First-principles data

ThSe2Cl2 in C2/m | optPBE-vdW | volume: 30.6 Å³ per atom